DFT results

With PBE+D3(BJ), we obtain for monoclinic ordered In<sub>0.5</sub>Al<sub>0.5</sub>As<sub>0.25</sub>Sb<sub>0.75</sub> in Pm a calculated gap between filled and empty levels of 0.115 eV.
Calculations on a N-on-Ge substitution in rhombohedral ordered Ge<sub>0.125</sub>Si<sub>0.875</sub> in R3m (1 in every 4 substituted) with DFT-LDA yield a calculated gap between filled and empty levels of 0.000 eV.
Calculations on a Sb-on-S substitution (next to 3 Ga) in rhombohedral ordered In<sub>0.5</sub>Ga<sub>0.5</sub>S in R3m (dopant: Sb, 12.5%) with PBE+D3(BJ) yield a calculated gap between filled and empty levels of 0.000 eV.
With HSE, we obtain for a Bi-on-Se substitution (site 1 of 2) in trigonal ordered MoSSe<sub>0.5</sub>Te<sub>0.5</sub> in P3m1 (1 in every 6 substituted) (remark: doubtful: the moment doesn't fit the electron count, so bands are partly filled on this k-mesh) a calculated gap between filled and empty levels of 0.000 eV, a net spin moment of the cell of 0.503 μB and a largest spin moment on one atom of 0.037 μB.
Calculations on Pb substituting for In (site 1 of 3) in In3AlN4 in P3m1 (1 in 12) with DFT-LDA yield a calculated gap between filled and empty levels of 0.000 eV.
Calculations on a neutral H interstitial defect in trigonal elemental selenium in P3<sub>2</sub>21 (27-site supercell) with r2SCAN+D3(BJ) yield a calculated gap between filled and empty levels of 0.000 eV.
Calculations on an I-on-Te substitution (3-fold site) in triclinic ordered Sb<sub>2</sub>Se<sub>1.5</sub>Te<sub>1.5</sub> in P-1 (1 in every 9 substituted) with r²SCAN yield a calculated gap between filled and empty levels of 0.000 eV.
Calculations on a Pb-on-Ga substitution in hexagonal ordered In<sub>0.5</sub>Ga<sub>0.5</sub>S<sub>0.5</sub>Se<sub>0.5</sub> in P-6m2 (dopant: Pb, 25%) with PBEsol+D3(BJ) yield a calculated gap between filled and empty levels of 0.000 eV.
Calculations on a neutral Co vacancy in Co3Zn2O8 in P63mc (26-atom cell) with GGA-PBEsol yield a calculated gap between filled and empty levels of 0.000 eV.
With HSE06+D3(BJ), we obtain for trigonal Hg<sub>6</sub>S<sub>3</sub>Se<sub>2</sub>Te in P3m1 a calculated gap between filled and empty levels of 0.144 eV.
Calculations on a Fe-on-Mn substitution in β-manganese(II) pyrovanadate (1 in every 6 substituted) with HSE (remark: not the ground state) yield a calculated gap between filled and empty levels of 0.979 eV, a net spin moment of the cell of 29 μB and a largest spin moment on one atom of 4.065 μB.
Calculations on a Si-on-Ga substitution in monoclinic ordered In<sub>0.75</sub>Ga<sub>0.25</sub>N in Pm (1 in every 4 substituted) with DFT-LDA yield a calculated gap between filled and empty levels of 0.000 eV.
With GGA-PBE, we obtain for trigonal ordered Ge<sub>0.75</sub>Si<sub>0.25</sub> in P3m1 a calculated gap between filled and empty levels of 0.183 eV.
Calculations on N substituting for O (next to 1 Al, 1 Cd and 2 In) in CdInAlO4 in Imma (1 in 16) with GGA-PBE yield a calculated gap between filled and empty levels of 0.000 eV.
Calculations on hexagonal Ru<sub>2</sub>Ba<sub>3</sub>NaO<sub>9</sub> in P6<sub>3</sub>/mmc with DFT-LDA (remark: not the ground state; doubtful: the moment doesn't fit the electron count, so bands are partly filled on this k-mesh) yield a calculated gap between filled and empty levels of 0.000 eV.
With HSE, we obtain for a F-on-O substitution in tetragonal Cu<sub>2</sub>SrO<sub>2</sub> in I4<sub>1</sub>/amd (dopant: F, 12.5%) a calculated gap between filled and empty levels of 0.861 eV, a net spin moment of the cell of 0.999 μB and a largest spin moment on one atom of 0.167 μB.
Calculations on a neutral Ga antisite on the Al site (next to 1 N) in monoclinic Al<sub>2</sub>Ga<sub>3</sub>N<sub>2</sub>P<sub>3</sub> in Cm (30-site supercell) with rSCAN yield a calculated gap between filled and empty levels of 0.000 eV.
With PBEsol0, we obtain for Ge substituting for Ga (site 3 of 4) in Ga4SbAs3 in P3m1 (1 in 16) a calculated gap between filled and empty levels of 0.000 eV.
With HSE06@PBE, we obtain for Au substituting for Zn in Mg3ZnO4 in C2/m (1 in 4) a calculated gap between filled and empty levels of 1.957 eV, a net spin moment of the cell of 1 μB and a largest spin moment on one atom of 0.489 μB.
With B3LYP, we obtain for a Ge-on-As substitution (site 1 of 5) in trigonal AlGa<sub>5</sub>As<sub>5</sub>Sb in P3m1 (dopant: Ge, 20%) a calculated gap between filled and empty levels of 0.000 eV.
With rev-vdW-DF2, we obtain for a Bi-on-Sn substitution (next to 6 S) in trigonal SnSSe in P3m1 (1 in every 8 substituted) a calculated gap between filled and empty levels of 0.000 eV.
Calculations on Fe substituting for Si in kalsilite (KAlSiO4) in P63 (1 in 6) with GGA-PBEsol yield a calculated gap between filled and empty levels of 0.000 eV.
Calculations on a Hf-on-Sc substitution (site 1 of 2) in rhombohedral ordered Sc<sub>0.8</sub>In<sub>0.2</sub>N in R-3m (dopant: Hf, 25%) with TPSS yield a calculated gap between filled and empty levels of 0.000 eV.
Calculations on a neutral Hg antisite on the Se site in cubic ordered HgSe<sub>0.25</sub>S<sub>0.75</sub> in P-43m (32-site supercell) with SCAN yield a calculated gap between filled and empty levels of 0.000 eV.
Calculations on In4Ga19GeAs24 in P3m1 with r²SCAN yield a calculated gap between filled and empty levels of 0.000 eV.
Calculations on a neutral Si vacancy (site 5 of 9) in triclinic ordered Ge<sub>0.1</sub>Si<sub>0.9</sub> in P1 (30-site supercell) with SCAN yield a calculated gap between filled and empty levels of 0.000 eV.
Calculations on a Sn-on-Ga substitution (site 1 of 2) in monoclinic ordered In<sub>0.2</sub>Ga<sub>0.4</sub>Al<sub>0.4</sub>As in Cm (1 in every 6 substituted) with PBE+D3(BJ) yield a calculated gap between filled and empty levels of 0.000 eV.
Calculations on monoclinic ordered Cd<sub>0.4</sub>Zn<sub>0.6</sub>O in Cm with GGA-PBE yield a calculated gap between filled and empty levels of 0.103 eV.
With PBE+rVV10L, we obtain for rhombohedral ordered CoGe<sub>0.25</sub>Si<sub>0.75</sub> in R3 a calculated gap between filled and empty levels of 0.000 eV.
Calculations on a Si-on-P substitution (site 1 of 2) in orthorhombic niobium monophosphide in Imm2 (doped at 1 in 18, biaxially strained by +0.75% in the (100) plane) with DFT-LDA yield a calculated gap between filled and empty levels of 0.000 eV.
With vdW-DF-cx, we obtain for a neutral W vacancy in 2H-tungsten(IV) sulfide in P6<sub>3</sub>/mmc (24-site supercell) a calculated gap between filled and empty levels of 0.000 eV.
Calculations on a neutral H vacancy in BaGaGeH in Cm (under +4.5% of biaxial strain in the (11-20) plane, 32-atom cell) with GGA-PBE yield a calculated gap between filled and empty levels of 0.000 eV.